hydroxylated (001) face of anatase-phase TiO₂ bearing 4.7 terminal OH groups per square nanometer, surface Ti atom (bonded to 5 O, and to Br of the adsorbate; 1.6 Å below the adsorbate-free surface's top heavy atom; one of 4 alike) beside intact adsorbed HfBr4, adsorbate coverage of 0.78 per nm²
functional: r²SCAN on r²SCAN+rVV10 geometries
remark: the real surface's full reconstruction is left out
ground-state Bader charge of Ti: 2.26 e
initial-state ΔBE(Ti 2p3/2) range across like atoms (max − min): 0.24 eV